First-principles data

Compound	Symmetry	Theory	Elastic constant C45 [GPa]	Elastic constant C46 [GPa]	Elastic constant C56 [GPa]
Mg2In2Bi3	P-1	r2SCAN+rVV10	-2.3	-0.2	1.3